short-circuited NiSi₂(001)/HfO₂(001)/NiSi₂(001) capacitor with a ferroelectric Pca2_1 film and Ni-terminated electrodes, 8 cation planes thick, fluorite-type NiSi2 strained to fit the film, abrupt single-domain model, polarization counted from cubic fluorite, at the interface that the polarization points toward
functional: r2SCAN+rVV10
remark: not checked against measurements; the electrode is strained by up to 6.7%
out-of-plane separation Δz between the film's outermost cations and the electrode's terminating plane: 1.83 Å
first-layer buckling of the electrode: 0.00 Å
areal charge density σ of the nearer electrode half from Bader analysis: -1.74 e/nm²
avg. Bader charge, outermost film O: -1.27 e
height of the film's outermost O atom relative to its last cation plane: 0.05 Å

an isolated pair of neutral Ge and Pt atoms, lowest electronic state found, classical scattering by the repulsive part of the potential, Pt striking Ge at rest, by laboratory energy
functional: scalar-relativistic r2SCAN
remark: not checked against measurements
−(1/N)(dE/dx)_n at E = 369 eV: 675 eV Å²
−(1/N)(dE/dx)_n at E = 1106 eV: 1340 eV Å²
−(1/N)(dE/dx)_n at E = 3686 eV: 2520 eV Å²
−(1/N)(dE/dx)_n at E = 11058 eV: 4240 eV Å²

OsAl in Pm3̄m, B interstitial (Bᵢ), most stable site, B next to 2 Al and 4 Os, B taken from α-rhombohedral B
functional: RPBE on rescaled r2SCAN geometries
remark: not checked against measurements
solution energy E_sol excluding zero-point energy: 0.97 eV

ruthenium monosilicide (RuSi) in Pm3̄m, freestanding [100]-oriented nanowire, 0.57 nm in diameter,, 6 atoms per repeat, as Ru3Si3
functional: r2SCAN
N(EF): 0.390 states/(eV atom)